Simulation summary

compound; system; functional; remark; activation energy Ea for diffusion of the defect with charge +1 between 100 and 400 °C [eV]; base-10 logarithm of the diffusivity prefactor D0 in cm²/s in the +1 charge state, 100–400 °C
interstitial H in amorphous In-Si oxide (In:Si = 5:1); 155-atom sample no. 6; HSE06 (relaxed in HSE06) + transition-state theory with r²SCAN prefactors; "a learned potential made the glass; the activation energy is too high, to judge by measurements on In-Ga-Zn oxides"; 1.58; -1.4
hydrogen interstitial defect in a-In-Hf-O, In/Hf = 5/1; sample #5, 155 atoms; DD-PBE0 + transition-state theory with r²SCAN prefactors; "a learned potential made the glass; the activation energy is too high, to judge by measurements on In-Ga-Zn oxides"; 1.01; -1.5